First-principles data

## monoclinic HfO₂(-111) hydroxylated to 2.3 bridged and 2.3 terminal OH groups/nm², C atom (bonded to 3 H and N; one of 10 alike) of intact adsorbed Ta(NMe2)5, coverage 0.76 per nm²
HSE06 ΔSCF on r2SCAN+rVV10 geometries results
remark: its lab check passed, but had no case like this; at best metastable, as a reacted form is lower
C 1s BE (vs. E_vac of the adsorbate-free surface, one-point calibration to experiment): 290.26 eV

## a-SiO₂ with an OH site density of 4.1 sites/nm², reaction O-[C3H9Si]* + SiH2(NEt2)2 → O-SiH2(NEt2)* + [C3H9Si]NEt2 (SiH2(NEt2)2 = bis(diethylamino)silane) at a full inhibitor layer of (dimethylamino)trimethylsilane (bound by SiMe3(NMe2) + H* → SiC3H9* + C2H7N; 2.8 per nm²), less one molecule per cell,, 1.45 nm² cell, gas at 10 Pa
transition-state theory on HSE06-D3(BJ)//r2SCAN+rVV10 results
remark: not checked against measurements; from a constrained structure, not a true saddle; one patch of a glass that a learned potential made; the slab has a lower form; with estimated vibrations
log10 of the site-normalised net rate (s⁻¹) at 150 °C, parallel reactions not considered: -22.3
log10 of the site-normalised net rate (s⁻¹) at 250 °C, parallel reactions not considered: -18.8
log10 of the site-normalised net rate (s⁻¹) at 350 °C, parallel reactions not considered: -16.4

## an isolated pair of neutral Tc and Pt atoms, lowest electronic state found, head-on collision, by centre-of-mass energy
scalar-relativistic r2SCAN results
remark: not checked against measurements; r2SCAN's free Tc atom has a configuration that isn't the lowest in CCSD(T); lacks spin-orbit coupling, which matters here
minimum approach distance at an energy of 1 eV: 1.787 angstrom
minimum approach distance at an energy of 3 eV: 1.730 angstrom
minimum approach distance at an energy of 10 eV: 1.603 angstrom
minimum approach distance at an energy of 30 eV: 1.414 angstrom
minimum approach distance at an energy of 100 eV: 1.182 angstrom

## wurtzite GaN with In on 16.7% of the cation sites, (0001) film at +2% biaxial strain, one quasi-random Ga40In8N48 cell
r2SCAN+rVV10 results
average Bader charge per Ga atom: 1.65 e
average Bader charge per In atom: 1.57 e
average Bader charge per N atom: -1.64 e